With PW91, we obtain for Li2ZnTiH8 [P-1] (remark: doubtful: it includes the strain energy of another functional's geometry) an E_form of -0.18 eV per atom.
With SevenNet-l3i5 (machine-learned potential), we obtain for Cs2SBr3I3 [R3m] an E_form of -0.85 eV per atom.
Calculations on GaB4N5 [R3m] with SevenNet-0 (machine-learned potential) yield an E_form of -0.83 eV per atom.
Calculations on Y4PN3 [Pm-3m] with LDA yield an E_form of -1.69 eV per atom.
With PBEsol, we obtain for WMoO6 [Cmcm] (ordered, space group Cmcm, 67% unlike pairs) an E_form of -2.08 eV per atom.
With PBE, we obtain for LaGaTe2H2 [Pmm2] (remark: doubtful: it includes the strain energy of another functional's geometry) an E_form of -0.34 eV per atom.
Calculations on Sr2HfZrO6 [Amm2] with r2SCAN (remark: doubtful: it includes the strain energy of another functional's geometry) yield an E_form of -3.65 eV per atom.
With PBE, we obtain for HfSn3S8 [P-4m2] an E_form of -0.46 eV per atom.